Simulation summary

Formula & Space group & Case & Functional & Remark & Aluminum-27 A-tensor principal value closest to zero [MHz] & Aluminum-27 A-tensor principal value ranked second by magnitude [MHz] & Largest-magnitude principal value of the ²⁷Al hyperfine tensor [MHz] \\
\hline
wurtzite AlN & P63mc & B on Al's site next to Ga on Al's site, charge +1, spin 1/2, about C1 symmetry, nucleus: Al with 4 N at 1.86 to 1.88 Å, 1.88 Å from the atom with the most spin, the lower in isotropic coupling's size of 2 such & HSE06 & the isotropic part lacks core polarization & -25.7 & -29.0 & -29.8 \\